a Ge dangling bond (backed by three Ge) with added SH near the interface of Al2O3 on Ge(001) (0.5 Å into the Ge from interface 2, the lower (001) face of Ge against Al2O3) was studied in HSE06 (remark: one site in one model; the site was built around H, so may be tight; a lower structure may be missing; not checked against measurements), where its energy released on binding a free SH radical (positive if bound), charge 0 throughout equals 1.79 eV, its binding energy (bound if positive) w.r.t. the free SH radical, p-type limit with EF at the VBM of Ge equals 1.79 eV, its energy to remove the bound SH as a free radical, with EF at mid-gap of Ge equals 1.53 eV and its binding energy relative to an isolated SH radical (positive if bound), EF at the Ge conduction-band minimum equals 1.20 eV. CC(O)CC(CF₂)O adsorbed on Al/Cu-terminated η2-CuAl(001) (axes b < c < a) was studied in rev-vdW-DF2, where its net Bader charge of the adsorbate equals -3.34 e, its work function change upon adsorption at one adsorbate per 1.23 nm² equals 0.75 eV and its highest adsorbate normal-mode frequency (harmonic approximation) equals 1535 cm-1. Within HSE06, Si on C's site next to Si on C's site in 4H-SiC (P63mc) (4H polytype, charge +1, spin 1/2, on the hexagonal site of C and the hexagonal site of C, about Cs symmetry, nucleus: Si with 4 C at 1.85 to 1.90 Å, 3.72 Å from the atom with the most spin, mean of 2 alike) (remark: the isotropic part lacks core polarization) is found to have an eigenvalue of A(²⁹Si) closest to zero of -3.89 MHz, a ²⁹Si hyperfine parameter A2 (principal values ordered by magnitude) of -4.19 MHz and a largest-magnitude principal value of the ²⁹Si hyperfine tensor of -7.07 MHz. a shorted capacitor of polar (Pca21) Hf0.5Zr0.5O2 (111) between Rh(111) electrodes (6 cation planes thick, ordered alloy, fcc Rh strained to fit the film, abrupt single-domain model, polarization counted from cubic fluorite, polarized from bottom to top, with one O vacancy just above cation plane 1 from the bottom (by its place in the cubic fluorite), on a site that is threefold in the bulk, one per 45 Å², neutral cell) was studied in LDA on r²SCAN+rVV10 geometries (remark: not checked against measurements; the vacancy moved to another sort of site, and these values are for that one), where its VFE (uncorrected, relative to O₂ at 0 K) equals 3.19 eV.